At the DFT-HSE06 level, Ti replacing Al (Ti_Al) in alpha-CaAlF5 (C2/c, no. 15) shows a transition level above valence band (+1/0) of 4.46 eV, a transition level below conduction band (+1/0) of 5.17 eV, a transition level above valence band (0/-1) of 8.23 eV and a transition level below conduction band (0/-1) of 1.40 eV.